First-principles data

Compound  Symmetry  Method  Result
CaAsO2Cl  P21/m  r2SCAN shifted to the HSE06 gap  refractive index at long wavelengths 1.87; electronic permittivity 3.49; refractive index at 589 nm 1.90; birefringence at long wavelengths 0.157; birefringence at 589 nm 0.176; Abbe number 34
Ce3AmZr4O14  R-3m  r2SCAN+U shifted to the HSE06 gap  refractive index at long wavelengths 2.02; electronic permittivity 4.06; refractive index at 589 nm 2.09; birefringence at long wavelengths 0.029; birefringence at 589 nm 0.064; onset of direct absorption at 1 per μm 2.51 eV
FrRb(O2)2  C2/m  r2SCAN shifted to the HSE06 gap  refractive index at long wavelengths 1.71; electronic permittivity 2.92; refractive index at 589 nm 2.00; birefringence at long wavelengths 0.331; birefringence at 589 nm 0.617; onset of direct absorption at 1 per μm 2.36 eV
FeCrF5  P-1  r2SCAN+U shifted to the HSE06 gap  refractive index at long wavelengths 1.57; electronic permittivity 2.46; refractive index at 589 nm 1.59; birefringence at long wavelengths 0.034; birefringence at 589 nm 0.038; Abbe number 41
Ca3AlN3  Cmce  r2SCAN shifted to the HSE06 gap  refractive index at long wavelengths 2.22; electronic permittivity 4.94; refractive index at 589 nm 2.31; birefringence at long wavelengths 0.036; birefringence at 589 nm 0.043; Abbe number 18
RbKVSe2S  C2/m  r2SCAN+rVV10 shifted to the HSE06 gap  refractive index at long wavelengths 2.18; electronic permittivity 4.74; refractive index at 589 nm 2.43; birefringence at long wavelengths 0.332; birefringence at 589 nm 0.606; onset of direct absorption at 1 per μm 2.14 eV
Tl3Pr2AcS6  C2/m  r2SCAN+rVV10 shifted to the HSE06 gap  refractive index at long wavelengths 2.53; electronic permittivity 6.41; refractive index at 589 nm 2.71; birefringence at long wavelengths 0.010; birefringence at 589 nm 0.015; onset of direct absorption at 1 per μm 3.13 eV
BaSmCl5  C2/c  r2SCAN+rVV10 shifted to the HSE06 gap  refractive index at long wavelengths 1.86; electronic permittivity 3.46; refractive index at 589 nm 1.89; birefringence at long wavelengths 0.037; birefringence at 589 nm 0.039; Abbe number 41